Compound  Space group  System  Method  net spin magnetisation per cell [μ_B]  max. atomic spin moment m_s [μ_B]
GaN  P42/mnm  neutral Ga vacancy, 32-atom cell  r2SCAN  3  0.590